First-principles data

At the r2SCAN+rVV10 level, monoclinic KPuSn₂Br₈ (P2/m) shows a site moments (Pu) of 4.81 μB.
According to r2SCAN shifted to the HSE06 gap, tetragonal CaLa₂Cu₂O₇ (I4/mmm) has a refractive index at 589 nm (across c) of 4.75 and a refractive index at 589 nm (along c) of 3.66.
At the r2SCAN meta-GGA level, Sr3IrCu (Pmmn) shows a resistivity times mean free path along worst axis of 60.9 ×10⁻¹⁶ Ω m².
According to r2SCAN meta-GGA, tetragonal Rh₂PtSn (P4/mmm) has a nearest neighbours (Rh–Pt) of 2.78 Å and a nearest neighbours (Rh–Sn) of 2.78 Å.
At the r2SCAN meta-GGA level, rhombohedral Y₄RhZn₂Al (R3̄m) shows a states at the Fermi level of 0.54 per eV per atom.
At the r2SCAN+U level, tetragonal K₄LiNp₃O₁₂ (I4/mmm) shows a field gradient Vzz (K) of 0.23 ×10²¹ V/m², a field gradient's asymmetry (K) of 0.25, a quadrupole coupling size (K) of 0.329 MHz, a highest NQR line (K) of 0.166 MHz, a field gradient Vzz (Li) of 0.023 ×10²¹ V/m² and a field gradient's asymmetry (Li) of 0.00.
According to r2SCAN meta-GGA, tetragonal Nb₁₄ZnSn (P4/mmm) has a resistivity times mean free path along worst axis of 10.2 ×10⁻¹⁶ Ω m².
At the r2SCAN meta-GGA level, monoclinic LiLa₂IrO₆ (P2₁/c) shows an electrons per atom (filled shells, O 2p) of 4.8 and a band centre from the valence band top (filled shells, O 2p) of -3.37 eV.
At the r2SCAN+rVV10 level, trigonal NaHoCdCl₆ (P3̄1c) shows an electron mass (in the ab plane) of 0.63 m_e and an electron mass (along c) of 1.4 m_e.
At the r2SCAN meta-GGA level, Y2AuSi2 (P4/mbm) shows a formation energy of -0.84 eV/atom.
According to r2SCAN meta-GGA, La5Ni2Ge5 (C2/m) has a resistivity times mean free path along worst axis of 50.1 ×10⁻¹⁶ Ω m².
At the r2SCAN meta-GGA level, trigonal Ba₂₁Al₄₀ (P31m) shows a colour CIELAB (L*) of 79, a colour CIELAB (a*) of -1, a colour CIELAB (b*) of -1 and a colour CIELAB (C*) of 1.